Calculated properties

| crystal | symmetry | method | result |
|---|---|---|---|
| barium tungstate-II | - | DFT (r2SCAN) | electron Frohlich coupling 7.29 |
| monoclinic Bi2Te4O11 | - | DFT (r2SCAN) | electron Frohlich coupling 3.79; electron polaron binding 171 meV; electron polaron mass 4.0 m_e; hole Frohlich coupling 6.86 |
| MgTe6O13 | #148 | DFT (r2SCAN) | electron Frohlich coupling 5.90 |
| RbVO6S | #19 | DFT (r2SCAN) | electron Frohlich coupling 11.1 |
| 10H-silicon carbide | #156 | DFT (r2SCAN) | electron Frohlich coupling 0.408; electron polaron binding 50 meV; electron polaron mass 0.57 m_e; hole Frohlich coupling 0.667; hole polaron binding 81 meV |
| In2Ba4Te2S5 | #127 | r²SCAN+rVV10 and r²SCAN | electron Frohlich coupling 3.59; electron polaron binding 100 meV |
| Sr3B2S6 | #15 | DFT (r2SCAN) | electron Frohlich coupling 3.44; electron polaron binding 106 meV; electron polaron mass 3.6 m_e |
| BaZnV2O7 | P21/c | DFT (r2SCAN) | electron Frohlich coupling 9.89 |